Computed values

Calculations on gaseous IrCp(CO)(OH2) (name: aqua(carbonyl)(cyclopentadienyl)iridium) with ωB97X-D3(BJ) yield a Hirshfeld charge on the Ir atom of -0.02 e, a Hirshfeld charge on the cyclopentadienyl ligand of -0.04 e, a Hirshfeld charge on the carbonyl ligand of -0.18 e and a Hirshfeld charge on the aqua ligand of 0.24 e.

With ωB97X-D3(BJ), we obtain for gaseous IrBr(CO)2 (name: bromodicarbonyliridium) a Hirshfeld charge on the Ir atom of 0.10 e, a Hirshfeld charge on the Br atom of -0.17 e and a Hirshfeld charge on each carbonyl ligand of 0.03 e.

With ωB97X-D3(BJ), we obtain for gaseous IrO2F2⁺ (singlet, cation of: difluorodioxoiridium) a Hirshfeld charge on the Ir atom of 1.11 e, a Hirshfeld charge on each O atom of 0.00 e and a Hirshfeld charge on each F atom of -0.06 e.

Calculations on gaseous IrO2 (name: iridium dioxide) with ωB97X-D3(BJ) yield a Hirshfeld charge on the Ir atom of 0.52 e, a Hirshfeld charge on each O atom of -0.26 e, a Hirshfeld spin population on the Ir atom of 0.93 and a Hirshfeld spin population on each O atom of 0.03.